RhMo2Te4 in P-1 by HSE06+D3 => calculated band gap 0.00 eV
Ba4P2Te in I-42d by HSE => calculated min. direct gap 1.85 eV
Sc3N in P6_3/mmc by r²SCAN (remark: the magnetic order is undecided) => net magnetization 0.26 μ_B/atom
BaGa5Si3 in Pmm2 by r²SCAN => cell volume per atom 21.7 Å^3/atom